[r2SCAN meta-GGA] amorphous In-Ga-Zn oxide (In:Ga:Zn = 3:1:2), In atom (bonded to 5 O at 2.04 to 2.45 Å), defect-free, quenched sample 6 (remark: such values missed their lab check, which had only other elements; a learned potential made the glass): C_Q (e²qQ/h) of ¹¹⁵In = -283 MHz, electric field gradient asymmetry parameter = 0.84
[HSE06 on r2SCAN geometries] amorphous phase of In-Ga-Zn-O with 3:1:1 cation stoichiometry, In atom (bonded to 7 O; to 6 O without the defect; 3.52 Å from the defect) at interstitial H (charge -1; as H on metal; nearest metals Zn at 1.6 Å, Zn at 1.7 Å, In at 2.6 Å, In at 2.7 Å and In at 3.5 Å) (remark: such values missed their lab check, which had only other elements; a learned potential made the glass; usually not the lowest form at this charge; includes a lasting rearrangement of the glass): C_Q (e²qQ/h) of ¹¹⁵In = -219 MHz
[r2SCAN meta-GGA] amorphous InGaZnO4 of low density (4.75 g/cm³), In atom (bonded to 5 O; to 6 O without the defect; 2.01 Å from the defect) at an O vacancy (charge 0; the missing O was bonded to 3 In; nearest metals In at 1.7 Å, In at 1.9 Å, In at 2.0 Å, Zn at 3.1 Å and Zn at 3.4 Å) (remark: such values missed their lab check, which had only other elements; a learned potential made the glass): C_Q (e²qQ/h) of ¹¹⁵In = -257 MHz, electric field gradient asymmetry parameter = 0.46
[LAK on r2SCAN geometries] a-In₂O₃, In atom (bonded to 4 O; 2.77 Å from the defect) at an O vacancy (charge +2; the missing O was bonded to 3 In; nearest metals In at 2.4 Å, In at 2.6 Å, In at 2.8 Å, In at 3.8 Å and In at 3.9 Å) (remark: such values missed their lab check, which had only other elements; a learned potential made the glass): C_Q (e²qQ/h) of ¹¹⁵In = 401 MHz
[r2SCAN meta-GGA] amorphous In-Ga-O with In:Ga = 3:1, In atom (bonded to 5 O; to 6 O without the defect; 3.83 Å from the defect) at interstitial H (charge -1; as H on metal; nearest metals In at 1.9 Å, In at 2.0 Å, Ga at 2.8 Å, Ga at 3.2 Å and In at 3.4 Å) (remark: such values missed their lab check, which had only other elements; a learned potential made the glass; usually not the lowest form at this charge): C_Q (e²qQ/h) of ¹¹⁵In = 130 MHz, electric field gradient asymmetry parameter = 0.81
[LAK on r2SCAN geometries] amorphous In-Ga-Zn oxide (In:Ga:Zn = 10:1:1), In atom (bonded to 7 O; to 6 O without the defect; 3.21 Å from the defect) at interstitial H (charge -1; as a hydroxyl; nearest metals In at 2.4 Å, In at 2.5 Å, In at 2.5 Å, In at 2.6 Å and In at 3.1 Å) (remark: such values missed their lab check, which had only other elements; a learned potential made the glass; it may ionize in a larger cell; metals trap two of the electrons, and in HSE06 such forms are almost never as stable as charge +1; includes a lasting rearrangement of the glass): C_Q (e²qQ/h) of ¹¹⁵In = 247 MHz
[LAK on r2SCAN geometries] amorphous In-Zn-O with In:Zn = 5:1, In atom (bonded to 6 O; 3.77 Å from the defect) at an O vacancy (charge +2; the missing O was bonded to 4 In; nearest metals In at 2.3 Å, In at 2.5 Å, In at 2.6 Å, In at 2.7 Å and Zn at 3.2 Å) (remark: such values missed their lab check, which had only other elements; a learned potential made the glass; the sign means little, as η is near 1): C_Q (e²qQ/h) of ¹¹⁵In = 168 MHz
[LAK on r2SCAN geometries] amorphous In-Ga-O with In:Ga = 2:1, In atom (bonded to 4 O; 3.22 Å from the defect) at an O vacancy holding one H (charge +1; as H on metal; the missing O was bonded to 3 In and 1 Ga; nearest metals In at 2.1 Å, Ga at 2.1 Å, In at 2.4 Å, In at 2.6 Å and In at 3.3 Å) (remark: such values missed their lab check, which had only other elements; a learned potential made the glass): C_Q (e²qQ/h) of ¹¹⁵In = 110 MHz
[HSE06 on r2SCAN geometries] amorphous In-Ga-O with In:Ga = 1:1, In atom (bonded to 6 O at 2.02 to 2.61 Å), no defects, quench #3 (remark: such values missed their lab check, which had only other elements; a learned potential made the glass): C_Q (e²qQ/h) of ¹¹⁵In = -339 MHz
[LAK on r2SCAN geometries] amorphous phase of In-Ga-Zn-O with 2:1:1 cation stoichiometry, In atom (bonded to 5 O; 3.97 Å from the defect) at an O vacancy (charge 0; the missing O was bonded to 1 In, 1 Ga and 1 Zn; nearest metals Ga at 1.5 Å, In at 1.7 Å, Zn at 2.0 Å, Ga at 3.1 Å and Zn at 3.5 Å) (remark: such values missed their lab check, which had only other elements; a learned potential made the glass): C_Q (e²qQ/h) of ¹¹⁵In = 179 MHz
[r2SCAN meta-GGA] amorphous In-Ga-Zn oxide (In:Ga:Zn = 4:2:3), In atom (with a share of the trapped electrons; neighbours O at 2.16, 2.22 and 2.26 Å; H at 2.28 Å; nearest metal In at 2.80 Å; 1.71 Å from the defect) at an O vacancy holding one H (charge -1; as H on metal; the missing O was bonded to 2 In and 1 Zn; nearest metals In at 1.7 Å, In at 2.1 Å, Zn at 2.1 Å, In at 3.4 Å and In at 3.5 Å) (remark: such values missed their lab check, which had only other elements; a learned potential made the glass; metals trap two of the electrons, and in HSE06 such forms are almost never as stable as charge +1): C_Q (e²qQ/h) of ¹¹⁵In = -361 MHz, electric field gradient asymmetry parameter = 0.21
[LAK on r2SCAN geometries] amorphous phase of In-Ga-Zn-O with 5:1:3 cation stoichiometry, In atom (with a share of the trapped electrons; neighbours O at 2.17, 2.23, 2.24 and 2.25 Å; nearest metal Zn at 2.64 Å; 3.34 Å from the defect) at interstitial H (charge -1; as a hydroxyl; nearest metals Zn at 2.4 Å, Zn at 2.5 Å, In at 2.5 Å, In at 2.9 Å and In at 3.3 Å) (remark: such values missed their lab check, which had only other elements; a learned potential made the glass; it may ionize in a larger cell; metals trap two of the electrons, and in HSE06 such forms are almost never as stable as charge +1; includes a lasting rearrangement of the glass): C_Q (e²qQ/h) of ¹¹⁵In = 152 MHz, electric field gradient asymmetry parameter = 0.65
[LAK on r2SCAN geometries] amorphous phase of In-Ga-Zn-O with 4:1:1 cation stoichiometry, In atom (bonded to 5 O; to 6 O without the defect; 2.60 Å from the defect) at an O vacancy holding one H (charge +1; as H on metal; the missing O was bonded to 4 In; nearest metals In at 2.0 Å, In at 2.3 Å, In at 2.6 Å, In at 2.6 Å and In at 3.5 Å) (remark: such values missed their lab check, which had only other elements; a learned potential made the glass): C_Q (e²qQ/h) of ¹¹⁵In = 286 MHz
[r2SCAN meta-GGA] amorphous In-Ga-Zn oxide (In:Ga:Zn = 2:1:3), In atom (bonded to 5 O; 3.08 Å from the defect) (the lower in coupling of 2 such) at an O vacancy holding one H (charge -1; as H on metal; the missing O was bonded to 1 In, 2 Ga and 1 Zn; nearest metals Ga at 1.3 Å, In at 1.7 Å, Zn at 2.7 Å, Ga at 3.1 Å and Zn at 3.3 Å) (remark: such values missed their lab check, which had only other elements; a learned potential made the glass; metals trap two of the electrons, and in HSE06 such forms are almost never as stable as charge +1): C_Q (e²qQ/h) of ¹¹⁵In = -261 MHz, electric field gradient asymmetry parameter = 0.30
[r2SCAN meta-GGA] amorphous In-Zn-O with In:Zn = 1:1, In atom (bonded to 6 O; 3.81 Å from the defect) at interstitial H (charge -1; as H on metal; nearest metals In at 1.7 Å, In at 1.9 Å, In at 2.7 Å, In at 2.8 Å and In at 3.4 Å) (remark: such values missed their lab check, which had only other elements; a learned potential made the glass; usually not the lowest form at this charge): C_Q (e²qQ/h) of ¹¹⁵In = 244 MHz, electric field gradient asymmetry parameter = 0.25
[r2SCAN meta-GGA] amorphous phase of In-Ga-Zn-O with 2:3:1 cation stoichiometry, In atom (bonded to 6 O at 2.07 to 2.53 Å), no defects, quench #1 (remark: such values missed their lab check, which had only other elements; a learned potential made the glass): C_Q (e²qQ/h) of ¹¹⁵In = -184 MHz, electric field gradient asymmetry parameter = 0.55
[r2SCAN meta-GGA] amorphous phase of In-Ga-Zn-O with 3:2:1 cation stoichiometry, In atom (bonded to 6 O; to 5 O without the defect; 3.95 Å from the defect) at interstitial H (charge -1; as a hydroxyl; nearest metals Zn at 2.6 Å, Ga at 2.6 Å, In at 2.8 Å, Ga at 2.9 Å and Zn at 3.3 Å) (remark: such values missed their lab check, which had only other elements; a learned potential made the glass; metals trap two of the electrons, and in HSE06 such forms are almost never as stable as charge +1; includes a lasting rearrangement of the glass): C_Q (e²qQ/h) of ¹¹⁵In = 225 MHz, electric field gradient asymmetry parameter = 0.57